Simulation summary

Ir1 Mg1 Mo1 Ru1 (F-43m, cubic), fixed MgTaRuIr cell / mTASK / magnetic moment per atom 0.2 Bohr magnetons per atom